CaHfO3 [R-3], (11-20) surface, 8.3 Å film | PBEsol | surface energy 1.31 J/m²
cubic MoW2Ta [F-43m, cubic], (110) slab, 9.0 Å slab | rev-vdW-DF2 (remark: doubtful: it includes the strain energy of another functional's geometry) | surface energy 3.35 J/m²
cubic CoRhMnSi [F-43m, cubic], (110) slab, 6.1 Å slab | r2SCAN (remark: doubtful: it includes the strain energy of another functional's geometry) | surface energy 2.07 J/m²
trigonal Ni2TiLaGe2 [P-3m1, trigonal], (11-20) slab, 4.1 Å slab | PBEsol | surface energy 1.71 J/m²
Ti3WAl2C2 [P3m1], (11-20) surface, 7.5 Å film | r2SCAN | surface energy 2.68 J/m²
tetragonal Tl2BeSiTe4 [I-42m, tetragonal], (100) slab, 8.3 Å slab | PET-OMat-S (machine-learned potential) | surface energy 0.12 J/m²
orthorhombic Ti3B3N [Cmcm, orthorhombic], (001) slab, 4.5 Å slab | r2SCAN | surface energy 3.36 J/m²
MgPb2S2Se [P3m1], (11-20) surface, 10.1 Å film | LDA (remark: doubtful: it includes the strain energy of another functional's geometry) | surface energy 0.60 J/m²
tetragonal CuPd2Hf [I4/mmm, tetragonal], (100) slab, 7.9 Å slab | r2SCAN | surface energy 2.14 J/m²
monoclinic MoWNb [C2/m, monoclinic], (110) slab, 7.8 Å slab | WC (remark: doubtful: it includes the strain energy of another functional's geometry) | surface energy 3.39 J/m²
Hf5CN4 [C2/m], (110) surface, 12.1 Å film | r2SCAN | surface energy 2.77 J/m²
Mg2TaPt3 [P4/mmm], (101) surface, 11.1 Å film | r2SCAN | surface energy 1.90 J/m²
cubic SnPdAuAg [F-43m, cubic], (110) slab, 13.8 Å slab | BEEF-vdW (remark: doubtful: it includes the strain energy of another functional's geometry) | surface energy 0.57 J/m²
orthorhombic ZnNi5Pt6 [Immm, orthorhombic], (001) slab, 11.4 Å slab | PET-OMat-S (machine-learned potential) | surface energy 2.08 J/m²
rhombohedral Ag2Au2Mg3 [R-3m, rhombohedral], (0001) slab, 20.1 Å slab | r2SCAN | surface energy 0.97 J/m²
rhombohedral CuBa [R-3m, rhombohedral], (11-20) slab, 6.6 Å slab | PBEsol | surface energy 0.58 J/m²
monoclinic Ge3SiC4 [Cm, monoclinic], (010) slab, 6.5 Å slab | PBEsol | surface energy 0.90 J/m²
beta-FeB [Pnma, orthorhombic], (001) slab, 5.9 Å slab | r2SCAN (remark: doubtful: it includes the strain energy of another functional's geometry) | surface energy 2.42 J/m²
trigonal GaCaLiF6 [P312, trigonal], (11-20) slab, 5.1 Å slab | r2SCAN | surface energy 0.76 J/m²
tetragonal RhCoBaGe2 [I-4m2, tetragonal], (100) slab, 6.1 Å slab | r2SCAN | surface energy 1.20 J/m²
orthorhombic GaPdMg [Pnma, orthorhombic], (010) slab, 6.3 Å slab | HSE06 (remark: doubtful: it includes the strain energy of another functional's geometry) | surface energy 1.13 J/m²
hexagonal Ga3NiRu2Zr3 [P-62m, hexagonal], (10-10) slab, 6.1 Å slab | HSE06 (remark: doubtful: it includes the strain energy of another functional's geometry) | surface energy 2.14 J/m²
monoclinic BiCa2F [P21/c, monoclinic], (001) slab, 3.4 Å slab | HISS (remark: doubtful: it includes the strain energy of another functional's geometry) | surface energy 0.44 J/m²
tetragonal Mn2ZrB2 [I4/mmm, tetragonal], (100) slab, 10.1 Å slab | r2SCAN | surface energy 2.43 J/m²
PuOBr [P4/nmm], (100) surface, 6.1 Å film | r2SCAN (remark: doubtful: it includes the strain energy of another functional's geometry) | surface energy 0.89 J/m²
orthorhombic Al2GaCuRh2Hf3 [Amm2, orthorhombic], (010) slab, 18.5 Å slab | HSE06 (remark: doubtful: it includes the strain energy of another functional's geometry) | surface energy 2.33 J/m²
tetragonal Ga3VNb4 [I4/mcm, tetragonal], (101) slab, 11.1 Å slab | HSE06 (remark: doubtful: it includes the strain energy of another functional's geometry) | surface energy 2.43 J/m²
tetragonal Sn2Ir2Ca [P4/nmm, tetragonal], (110) slab, 4.4 Å slab | PBEsol | surface energy 0.95 J/m²
orthorhombic MoW2 [Cmcm, orthorhombic], (010) slab, 13.3 Å slab | PBEsol | surface energy 3.38 J/m²
MnTiO3 [Pnma], (100) surface, 10.6 Å film | rigid-ion Morse (force field) (remark: not the ground state) | surface energy 1.69 J/m²
hexagonal C40 TiSi2, (0001) slab, 8.7 Å slab | TM | surface energy 2.22 J/m²
tetragonal Ag2BaGe2 [I4/mmm, tetragonal], (100) slab, 6.8 Å slab | PET-OMat-S (machine-learned potential) | surface energy 0.66 J/m²